We ran DFT-r2SCAN on Br$_2$ClCs$_2$I$_3$S (Fmm2) and found that its ⟨d$_{NN}$⟩ for I is 2.729 Å. When Br$_2$Cs$_2$I$_4$Th (C2/m) is calculated with DFT-r2SCAN, the ⟨d$_{NN}$⟩ for I is 3.089 Å and the ⟨d$_{NN}$⟩ for Br is 2.812 Å.